First-principles data

G0W0 with the Wannier-Mott model (from r²SCAN) run on GeAsSe in Pnna, No. 52 (remark: with the binding by the Wannier-Mott model) finished: lowest G₀W₀-BSE excitation energy at Q = 0 = 2.59 eV